Computed values

NbRhPdAu (I4̄m2) by DFT (r2SCAN) → Nb–Pd nearest-neighbor distance 2.79 Å, Nb–Rh nearest-neighbor distance 2.79 Å, Rh–Au nearest-neighbor distance 2.79 Å
KGaBr4 (R3c) by hybrid DFT (HSE06) → computed band-gap energy 4.91 eV